First-principles data

Within PBEsol on HSE06 geometries, a substitutional Pt dopant neighboring a substitutional Sn dopant in Si (silicon) (charge +1, spin 1/2, about Cs symmetry, nucleus: Si with 4 Si at 2.34 to 2.36 Å, 6.14 Å from the atom with the most spin, mean of 2 alike) (remark: the isotropic part lacks core polarization) is found to have a ²⁹Si isotropic hyperfine coupling constant of -19.6 MHz and a ²⁹Si anisotropic hyperfine parameter b (with A∥ = a + 2b) of -4.52 MHz.

B on Si's site next to Mg on Si's site in 4H-SiC (P63mc) (4H polytype, charge -2, spin 1/2, on the quasi-cubic site of Si and the quasi-cubic site of Si, about C1 symmetry, nucleus: Si with 4 C at 1.87 to 1.90 Å, 4.36 Å from the atom with the most spin) was studied in HSE06 (remark: the isotropic part lacks core polarization), where its ²⁹Si isotropic hyperfine coupling constant equals -12.0 MHz and its ²⁹Si anisotropic hyperfine parameter b (with A∥ = a + 2b) equals -2.56 MHz.